DFT results

CaSr3CdO5 [Cm, #8]; SevenNet-l3i5 (machine-learned potential); Hill shear modulus: 46.13 GPa; Young's modulus E in the Hill approximation: 117.5 GPa; highest Γ-point phonon frequency of the simulation cell: 436.3 cm-1; E_mix (ref. CdSr4O5 and CdCa4O5, both C2/m): 13.65 meV atom⁻¹; ν_H: 0.274; longitudinal wave velocity of the polycrystalline aggregate: 5.396 km s⁻¹
Ni5CoFe2 [Cmmm, #65]; PET-OMat-S (machine-learned potential); Hill shear modulus: 95.45 GPa; Young's modulus E in the Hill approximation: 242.1 GPa; highest Γ-point phonon frequency of the simulation cell: 279.3 cm-1; E_mix (ref. Co3Ni5 and Fe3Ni5, both Cmmm): -34.89 meV atom⁻¹; ν_H: 0.268; longitudinal wave velocity of the polycrystalline aggregate: 5.865 km s⁻¹
Co5Rh4 [I4/mmm, #139]; MACE-MPA-0 (machine-learned potential); Hill shear modulus: 109.4 GPa; Young's modulus E in the Hill approximation: 280.7 GPa; single-crystal elastic constant C11: 384.4 GPa; single-crystal elastic constant C12: 95.48 GPa; single-crystal elastic constant C13: 164.1 GPa; single-crystal elastic constant C33: 318.9 GPa
ZnPdPtSc [I-4m2, #119]; PET-OMAD-S (machine-learned potential); Hill shear modulus: 54.76 GPa; Young's modulus E in the Hill approximation: 146.4 GPa; single-crystal elastic constant C11: 192.3 GPa; single-crystal elastic constant C12: 121.5 GPa; single-crystal elastic constant C13: 131.5 GPa; single-crystal elastic constant C33: 192.4 GPa
Ag3Br2Cl2 [P-1, #2]; MACE-MPA-0 (machine-learned potential); Hill shear modulus: 7.47 GPa; Young's modulus E in the Hill approximation: 19.56 GPa; ν_H: 0.309; longitudinal wave velocity of the polycrystalline aggregate: 2.357 km s⁻¹; transverse elastic wave velocity in the polycrystal: 1.238 km s⁻¹; Debye temperature from elastic constants: 137.4 K
Ag2SiSTe2 [Cmc21, #36]; PET-OMAD-S (machine-learned potential); Hill shear modulus: 12.67 GPa; Young's modulus E in the Hill approximation: 34.85 GPa; highest Γ-point phonon frequency of the simulation cell: 423.2 cm-1; ν_H: 0.375; longitudinal wave velocity of the polycrystalline aggregate: 3.337 km s⁻¹; transverse elastic wave velocity in the polycrystal: 1.492 km s⁻¹
NiZn3O4 [Cmmm, #65]; MACE-MPA-0 (machine-learned potential) (remark: not the ground state); Hill shear modulus: 76.29 GPa; Young's modulus E in the Hill approximation: 201.9 GPa; highest Γ-point phonon frequency of the simulation cell: 505.3 cm-1; ν_H: 0.324; longitudinal wave velocity of the polycrystalline aggregate: 6.654 km s⁻¹; transverse elastic wave velocity in the polycrystal: 3.399 km s⁻¹
MgCa3O4 [Cmmm, #65]; r2SCAN; Hill shear modulus: 83.34 GPa; Young's modulus E in the Hill approximation: 204.6 GPa; ν_H: 0.227; longitudinal wave velocity of the polycrystalline aggregate: 8.352 km s⁻¹; transverse elastic wave velocity in the polycrystal: 4.962 km s⁻¹; Debye temperature from elastic constants: 699.5 K
LaRuCoB2 [I-4m2]; MACE-MPA-0 (machine-learned potential); Hill shear modulus: 49.86 GPa; Young's modulus E in the Hill approximation: 127.8 GPa; single-crystal elastic constant C11: 201.7 GPa; single-crystal elastic constant C12: 34.32 GPa; single-crystal elastic constant C13: 64.98 GPa; single-crystal elastic constant C33: 147.6 GPa
TiV5Co5Ir [Cm]; PET-OMat-S (machine-learned potential); Hill shear modulus: 42.57 GPa; Young's modulus E in the Hill approximation: 118.7 GPa; highest Γ-point phonon frequency of the simulation cell: 296.7 cm-1; E_mix (ref. Ti6Co5Ir and V6Co5Ir, both Immm): 8.300 meV atom⁻¹; ν_H: 0.394; longitudinal wave velocity of the polycrystalline aggregate: 5.321 km s⁻¹
V2NbC [Cmcm, #63]; PET-OMAD-S (machine-learned potential); Hill shear modulus: 131.2 GPa; Young's modulus E in the Hill approximation: 331.8 GPa; ν_H: 0.264; longitudinal wave velocity of the polycrystalline aggregate: 7.437 km s⁻¹; transverse elastic wave velocity in the polycrystal: 4.209 km s⁻¹; Debye temperature from elastic constants: 615.8 K
Ba4S3O [P-43m]; r2SCAN; Hill shear modulus: 4.08 GPa; Young's modulus E in the Hill approximation: 11.77 GPa; highest Γ-point phonon frequency of the simulation cell: 278.3 cm-1; E_mix (ref. BaO and BaS, both F-43m): 29.45 meV atom⁻¹; ν_H: 0.442; longitudinal wave velocity of the polycrystalline aggregate: 3.298 km s⁻¹
ZnPt5Rh4 [P4/mmm, #123]; MACE-MPA-0 (machine-learned potential); Hill shear modulus: 89.47 GPa; Young's modulus E in the Hill approximation: 238.0 GPa; single-crystal elastic constant C11: 376.9 GPa; single-crystal elastic constant C12: 136.6 GPa; single-crystal elastic constant C13: 191.5 GPa; single-crystal elastic constant C33: 306.7 GPa
TiSnGe2O8 [Immm]; SevenNet-0+D3(BJ) (machine-learned potential); Hill shear modulus: 101.8 GPa; Young's modulus E in the Hill approximation: 260.8 GPa; highest Γ-point phonon frequency of the simulation cell: 778.7 cm-1; E_mix (ref. SnGeO4 and TiGeO4, both Cmmm): 19.06 meV atom⁻¹; ν_H: 0.281; longitudinal wave velocity of the polycrystalline aggregate: 7.587 km s⁻¹
In2Al4PSb5 [Aem2, #39]; MACE-MPA-0+D3(BJ) (machine-learned potential); Hill shear modulus: 23.38 GPa; Young's modulus E in the Hill approximation: 61.85 GPa; highest Γ-point phonon frequency of the simulation cell: 403.5 cm-1; E_mix (ref. In6PSb5 and Al6PSb5, both Pmm2): 1.650 meV atom⁻¹; ν_H: 0.323; H_V (empirical estimate): 3.530 GPa
HgCd5S3Se3 [Cm, #8]; PET-OMAD-S (machine-learned potential); Hill shear modulus: 14.96 GPa; Young's modulus E in the Hill approximation: 41.14 GPa; highest Γ-point phonon frequency of the simulation cell: 269.5 cm-1; E_mix (ref. Hg2SSe and Cd2SSe, both R3m): 4.511 meV atom⁻¹; ν_H: 0.375; longitudinal wave velocity of the polycrystalline aggregate: 3.615 km s⁻¹